Simulation summary

At the GGA-PBEsol level, Sr3Rh7Cu2 in R-3m shows a bulk modulus of 135 GPa.
According to rev-vdW-DF2, MoSn2S2Se4 in P3m1 (at p = 1.5 GPa) has a volume of 22.2 Å³/atom.
According to GGA-PBEsol, Co5Cu7 in Cmmm has a longitudinal speed of sound in a polycrystal of 5.659 km/s, a transverse speed of sound in a polycrystal of 2.913 km/s and an elastic Debye temperature of 437.7 K.
According to GGA-PBEsol, Ti6PtIn in Pm-3 has a density of states within about 0.2 eV of the Fermi level of 1.210 states/eV per atom, a shear modulus (Hill average) of 61.33 GPa, a Young's modulus (Hill average) of 160.9 GPa, an elastic constant C11 of 245.2 GPa, an elastic constant C12 of 90.89 GPa and an elastic constant C44 of 52.58 GPa.
According to RPA@r²SCAN, Nb5W2 in R-3m has an energy of formation of -0.02 eV/atom.
At the r2SCAN meta-GGA level, CoAg2Ni6Cu6 in Fmm2 (at p = 2 GPa) shows a density of states within about 0.4 eV of the Fermi level of 0.703 states/eV per atom, a spin polarisation near the Fermi level of -57.28 % and a largest spin moment on one atom of 1.934 μB.
According to GGA-PBEsol, Mn2CoPd9 in I4/mmm (67% unlike-species pairs, I4/mmm ordering) has a density of states within about 0.4 eV of the Fermi level of 1.040 states/eV per atom, a spin polarisation near the Fermi level of -19.94 %, a largest spin moment on one atom of 3.821 μB and an energy relative to the P4/mmm order of 0.106 meV/atom.
According to HSE06 hybrid DFT, ScInS2 in R3m has a lattice constant a of 3.733 Å, a lattice constant c of 22.62 Å, a density of 4.086 g/cm³, a mean distance to the nearest neighbour of 2.723 Å, a shortest distance from In to its first shell of neighbours of 3.127 Å and a longest distance from In to its first shell of neighbours of 3.225 Å.
According to rVV10, Hf2Nb3N4 in P-3m1 (in the Hf2Zr3N4 lattice) has a density of states within about 0.2 eV of the Fermi level of 0.374 states/eV per atom.
According to HSE06 hybrid DFT, Zr3AlN in Cmcm (+1.5% uniaxial strain along [001]) has a volume of 17.5 Å³/atom.
At the DFT-LDA level, Ti2CrIr2NiIn2 in P-4m2 shows an orbital moment of the most magnetic element of 0.032 μB, a Poisson's ratio (Hill average) of 0.365, a longitudinal speed of sound in a polycrystal of 4.981 km/s, a transverse speed of sound in a polycrystal of 2.296 km/s and an elastic Debye temperature of 315.6 K.
At the GGA-PBEsol level, Ni5CuIn2 in R-3m shows a density of states within about 0.2 eV of the Fermi level of 0.675 states/eV per atom.